triclinic PbSbVO$_5$ (P$\bar{1}$, #2) by r²SCAN => magnetization M 0.00 μ_B/atom
Cd5S3Se2 (R3m), +2% biaxial strain in the (0001) plane, other dimensions held by r²SCAN => strain energy per atom 8.302 meV per atom, mean in-plane normal stress in the tension-positive convention 2.380 GPa